{"formula": "La1 Mg1 Sb2", "sg": "P4/nmm", "xc": "r2SCAN+rVV10", "ρ_calc [g/cm3]": 6.05, "crystal binding energy relative to isolated atoms [eV atom⁻¹]": 3.83, "DOS(E_F) [per eV per atom]": 0.35}